reaction MoH2Cp2* → MoH2(cyclo[CCHCHCHCH])(Cp)* + H* on Mo(110)
functional: r²SCAN+rVV10//rev-vdW-DF2
remark: the same calculation in rev-vdW-DF2 missed its lab check; an adsorbate's ring lies on the surface, and has nearly left its metal; it probably has a faster way to split
activation barrier from the adsorbed reactant: 0.98 eV

*CCHCHCO → *CCHCHC + *O over Ir(100)
functional: optB88-vdW//rev-vdW-DF2
remark: the same calculation in rev-vdW-DF2 missed its lab check
activation barrier from the adsorbed reactant: 1.13 eV

reaction Co(tmeda)Cl2* → Co(tmeda)Cl* + Cl* on Co/Si-terminated CoSi(100) precovered with 3.8 I per nm², 1.56 nm² cell, tmeda: tetramethylethylenediamine
functional: RPBE//rev-vdW-DF2
remark: the search may have missed a lower arrangement of the layer
activation barrier from the adsorbed reactant: 0.58 eV

bond cleavage in adsorbed CH₃CH₂CH₂C yielding CH₃CH₂CHC* + H* on the Mo/Si termination of tetragonal MoSi₂(110)
functional: RPBE//rev-vdW-DF2
activation barrier from the adsorbed reactant: 0.56 eV

the reaction HI* → H* + I* on Si-terminated CoSi2(111) precovered with 7.2 I per nm², 1.12 nm² cell
functional: r²SCAN+rVV10//rev-vdW-DF2
remark: the same calculation in rev-vdW-DF2 missed its lab check on clean surfaces' barriers
activation barrier from the adsorbed reactant: 0.07 eV
reverse activation barrier from the separately adsorbed products: 0.55 eV
energy of the transition state relative to the gas-phase reactant: -0.41 eV

Rh(acac)3* → Rh(acac)2* + acac* on CO-modified Rh(111) (CO coverage 5.7 nm⁻²), 1.57 nm² cell, acac: acetylacetonate
functional: rev-vdW-DF2
remark: this method missed its lab check on clean surfaces' barriers; the saddle has no imaginary mode on a rigid slab; DFT didn't follow the whole path
activation barrier from the adsorbed reactant: 1.42 eV

the reaction H2* → 2 H* on Al/Ni-terminated NiAl(110) precovered with 4.3 N(CH3)2 per nm², 0.94 nm² cell
functional: optB88-vdW//rev-vdW-DF2
remark: the same calculation in rev-vdW-DF2 missed its lab check on clean surfaces' barriers; the barrier may be far too high, as the path may not begin at the reactant's lowest pose
activation barrier from the adsorbed reactant: 0.43 eV
reverse activation barrier from the separately adsorbed products: 1.07 eV
energy of the transition state less that on the clean surface, both relative to the gas: 0.07 eV

elementary step CO₂* → CO* + O* on the CO-precovered (3.0 per nm²) Si-terminated Mo₃Si(110) surface, simulation cell of 1.35 nm² in the surface plane
functional: RPBE//rev-vdW-DF2
remark: the reactant is unbound in this method, so this means little
activation barrier from the adsorbed reactant: 0.23 eV

the reaction AlH(CH3)2Cl* → AlH(CH3)2* + Cl* on Al-terminated Ni2Al3(10-11)
functional: rev-vdW-DF2
remark: this method missed its lab check; an earlier saddle may be higher
activation barrier from the adsorbed reactant: 0.09 eV

reaction PtF6* → PtF5* + F* on Si-terminated PtSi(011) (axes b < a < c) precovered with 5.1 F per nm², simulation cell of 1.58 nm² in the surface plane
functional: rev-vdW-DF2
remark: this method missed its lab check on clean surfaces' barriers; the surface itself rearranges; an adsorbed state may be short-lived; the barrier may be too high, as the path starts above the reactants' lowest state; the layer rearranges into a higher form than its reference, and a lower one may exist; a lower path, on which other bonds change too, may exist; further bonds break past the saddle
activation barrier from the adsorbed reactant: 0.47 eV

dissociation of adsorbed Ni(CH₂CHCH₂)₂ into adsorbed Ni(CH₂CHCH₂)(CH₂CCH₂) and adsorbed H on Ni-terminated δ-Ni₂Si(100), axes ordered b < a < c, at a CH₃ precoverage of 6.7 nm⁻², simulation cell of 1.05 nm² in the surface plane
functional: optB88-vdW//rev-vdW-DF2
remark: the same calculation in rev-vdW-DF2 missed its lab check on clean surfaces' barriers; the layer rearranges into a higher form than its reference, and a lower one may exist
activation barrier from the adsorbed reactant: 1.18 eV
energy of the transition state relative to the gas-phase reactant: 0.52 eV

the reaction RuCp2* → Ru(Cp)* + (Cp)* on Ru(10-15) precovered with 1.8 (Cp) per nm², 1.69 nm² cell
functional: optB88-vdW//rev-vdW-DF2
remark: the same calculation in rev-vdW-DF2 missed its lab check on clean surfaces' barriers; an adsorbate's ring lies on the surface, and has nearly left its metal
activation barrier from the adsorbed reactant: 0.11 eV